hexagonal gold copper iron oxide (AuCuFe₂O₄) (P6̄m2, no. 187) (biaxially strained by +2.4% in the (0001) plane, cell otherwise fixed) was studied in SCAN+rVV10, where its density of states within about 0.2 eV of the Fermi level equals 0.368 states/eV per atom, its spin polarisation near the Fermi level equals -69.47 %, its largest spin moment on one atom equals 4.112 μB, its energy relative to the unstrained cell equals 9.975 meV/atom and its mean in-plane stress, positive in tension equals 6.418 GPa.
Within PBEsol+D3(BJ), tetragonal Sb₂AlP₂As (I4/mmm, no. 139) (remark: doubtful) is found to have a density of states within about 0.2 eV of the Fermi level of 0.199 states/eV per atom.